* NbSi5C6 (P3m1): GFN1-xTB (tight binding) DOS near EF (about ±0.4 eV) 0.271 states/eV per atom
* Si2GeC (P63mc): r2SCAN DOS near EF (about ±0.4 eV) 0.142 states/eV per atom, alloy formation enthalpy from the P63mc parent compounds SiC and SiGe 514.4 meV/atom
* Ti5MoIr6 (Pm): r2SCAN DOS near EF (about ±0.4 eV) 0.593 states/eV per atom
* In2PSb (R3m): PBE DOS near EF (about ±0.4 eV) 0.057 states/eV per atom
* YTh3 (Pm-3m): PBEsol DOS near EF (about ±0.4 eV) 1.516 states/eV per atom, polycrystalline shear modulus in the Voigt-Reuss-Hill approximation 36.94 GPa, polycrystalline Young's modulus (Hill) 90.96 GPa, highest Gamma-point phonon wavenumber of the calculated cell 137.8 cm⁻¹, polycrystalline longitudinal elastic wave velocity vl 3.144 km/s
* SrNb3O6 (R3m): r2SCAN DOS near EF (about ±0.4 eV) 0.409 states/eV per atom
* Mg2Co (P6222): r2SCAN DOS near EF (about ±0.4 eV) 0.382 states/eV per atom, spin polarisation near the Fermi level -0.39 %, maximum spin magnetic moment on a single atom 1.403 μ_B
* TiCoSi (Pnma): PBEsol DOS near EF (about ±0.4 eV) 0.802 states/eV per atom
* CaZn5 (P6/mmm), Al atom occupying a Zn lattice site (Al(Zn)) (6-fold site), 6.67% Al doping: PBEsol (remark: doubtful) DOS near EF (about ±0.4 eV) 0.308 states/eV per atom
* Hf2ZrTiN4 (I4/mmm), C atom occupying a N lattice site (C(N)) (next to 2 Hf, 2 Ti and 2 Zr), 1 of 16 replaced: PBEsol DOS near EF (about ±0.4 eV) 0.346 states/eV per atom
* Si5CGe4 (I-4m2): RPBE DOS near EF (about ±0.4 eV) 0.096 states/eV per atom
* CrMnO4 (Cmmm), neutral Mn-on-Cr antisite defect (Mn(Cr)), simulation box of 24 atoms: PBEsol DOS near EF (about ±0.4 eV) 0.350 states/eV per atom, spin polarisation near the Fermi level -49.45 %, cell spin magnetic moment 2.951 μ_B, maximum spin magnetic moment on a single atom 2.508 μ_B
* PtTe (R-3m), neutral O interstitial, 28-atom cell: r2SCAN+rVV10 DOS near EF (about ±0.4 eV) 0.412 states/eV per atom
* Rh2SbSe8 (P-1): revPBE DOS near EF (about ±0.4 eV) 0.394 states/eV per atom
* LuCoMnSi2 (I-4m2): PBE DOS near EF (about ±0.4 eV) 0.762 states/eV per atom, spin polarisation near the Fermi level -39.65 %, maximum spin magnetic moment on a single atom 1.731 μ_B
* AgCu3As4S4 (Pm), neutral S vacancy (site 2 of 4), 24-atom cell: PBE DOS near EF (about ±0.4 eV) 0.084 states/eV per atom
* rock-salt titanium mononitride: WC (remark: doubtful: the k-mesh, or the interpolation on it, may be too coarse) DOS near EF (about ±0.4 eV) 0.410 states/eV per atom
* WSi2 (tungsten disilicide) (Fmmm): AM05 DOS near EF (about ±0.4 eV) 0.135 states/eV per atom
* RuCuAl4 (R-3m): MS2 DOS near EF (about ±0.4 eV) 0.384 states/eV per atom
* BiVC2 (P3m1), Zr atom occupying a vanadium lattice site (Zr(V)) (5-fold site), 12.5% Zr doping: PBE+rVV10L DOS near EF (about ±0.4 eV) 0.457 states/eV per atom
* ThIr (Cmcm), Cd substituting for Ir, 1 in 12: r2SCAN (remark: doubtful: the average over energy may be far from the value at the Fermi level itself, and can even change the other way) DOS near EF (about ±0.4 eV) 0.579 states/eV per atom
* MgCuAs (P4/nmm), Ni atom occupying a Cu lattice site (Ni(Cu)), 1 of 8 replaced: LDA (remark: doubtful) DOS near EF (about ±0.4 eV) 0.171 states/eV per atom
* CoNiSi4 (R-3m), neutral Co vacancy (V(Co)), simulation box of 24 atoms: vdW-DF-cx DOS near EF (about ±0.4 eV) 0.248 states/eV per atom
* Pt4Se5Te3 (P3m1), Bi atom occupying a Se lattice site (Bi(Se)) (site 3 of 5), 20% Bi doping: r2SCAN DOS near EF (about ±0.4 eV) 0.317 states/eV per atom